DFT results

- wurtzite AlN in P6_3mc, N-site Sb, charge -1, spin 1/2, about Cs symmetry, nucleus: Sb with 4 Al at 2.36 to 2.41 Å, part of the defect, 2.41 Å from the atom with the most spin: HSE06 hybrid DFT (remark: the isotropic part lacks core polarization) antimony-121 hyperfine interaction tensor eigenvalue of least magnitude -13.9 MHz, antimony-121 hyperfine interaction tensor eigenvalue of second-largest magnitude -15.1 MHz, antimony-121 hyperfine interaction principal value of greatest magnitude -16.0 MHz